{"formula": "diamond-cubic Ge", "xc": "DFT (r2SCAN)", "calculated E_g^dir [eV]": 0.355}
{"formula": "rubidium sodium potassium hydride Rb2NaKH4", "sg": "Cmmm, orthorhombic", "xc": "revPBE0", "calculated E_g^dir [eV]": 4.575, "isotropic shear modulus μ (Hill approximation) [GPa]": 7.25, "Young's modulus E in the Hill approximation [GPa]": 17.85, "Poisson's ratio (Hill)": 0.232, "speed of sound (longitudinal, polycrystalline) [km/s]": 3.212, "polycrystalline transverse sound velocity [km/s]": 1.898}
{"formula": "rhombohedral KNbO3", "case": "+0.5% [1-100] uniaxial strain", "xc": "DSH", "remark": "doubtful: the cells may differ in a second way, such as a distortion that only some of them made, so their differences needn't come from the stated change", "calculated E_g^dir [eV]": 5.665}
{"formula": "BaLuO6Br", "sg": "P312", "case": "on the lattice of BaLuO6I", "xc": "B3LYP", "calculated E_g^dir [eV]": 2.987}